## tetragonal Ba2AgTeO6 (I4/m, No. 87)
HSE06 results
remark: with a line 100% as strong at 603 cm⁻¹
frequency of the strongest infrared line in HSE06: 342 cm⁻¹

## tetragonal Ag2CdSiTe4 (I-42m, No. 121)
r²SCAN results
net magnetic moment: 0.0 μB/atom

## tetragonal RaZnBi2 (I4/mmm, No. 139)
r2SCAN+rVV10 results
bulk modulus: 38 GPa

## orthorhombic Sc2TeS2 (Immm, No. 71)
r²SCAN results
shear modulus: 33 GPa
Young's modulus: 83 GPa